First-principles data

DD-RSH-CAM with spin-orbit coupling run on SrAlGeH [P3m1] finished: computed excess of the least direct gap over the band gap by DD-RSH-CAM = 0.63 eV